Calculated properties

HSE06 run on PbIn2S2Te2 (space group R3m) finished: calculated band gap = 0.00 eV
evGW0@r2SCAN run on Na3HF2 (space group Immm), +0.8% axial strain in the [001] direction finished: calculated band gap = 8.69 eV
r2SCAN run on Ti3S3Se2Te (space group R3), at 1 GPa finished: calculated band gap = 0.00 eV
LDA run on Y-Ni-Ga compound YNi4Ga (space group Cmmm), with the lattice vectors of YNi4Si finished: calculated band gap = 0.00 eV
r2SCAN+D3(BJ)-ATM run on Ca2Mg2AsS2Cl (space group Imm2) finished: calculated band gap = 2.29 eV
HSE06 run on calcium palladium oxide (CaPdO3) (space group C2/m) finished: calculated band gap = 3.03 eV
HSE06 run on strontium hafnium tin oxide (Sr2HfSnO6) (space group C2/m) finished: calculated band gap = 5.89 eV
HSE06 run on aluminum nitride (AlN) (space group P42/mnm), +3% axial strain in the [110] direction finished: calculated band gap = 5.07 eV; vs measured: unstrained AlN (wurtzite, P63mc): band gap = 6.2 eV (298 K)
HSE06 run on BaBeSbH (space group P3m1) finished: calculated band gap = 1.89 eV
rev-vdW-DF2 run on Fe2P-type Pd2Ge, (0001)-plane biaxial strain: -1% finished: calculated band gap = 0.00 eV
LDA run on Cd7Se6Te (space group R3m) finished: calculated band gap = 0.00 eV
GW (G0W0@r2SCAN) run on scandium indium nitride (Sc2InN3) (space group P-3m1) finished: calculated band gap = 2.08 eV
PBEsol run on Sn2HfSiO8 (space group C2/m) finished: calculated band gap = 2.35 eV
HSE06 run on Hf3NbCN3 (space group Pmmm) finished: calculated band gap = 0.00 eV
WC run on V2Cu3 (space group I4/mmm) finished: calculated band gap = 0.00 eV
PBEsol+D3(BJ) run on magnesium zinc tin arsenide (MgZnSn2As4) (space group Pc), with the lattice vectors of MgZnGe2As4 finished: calculated band gap = 0.75 eV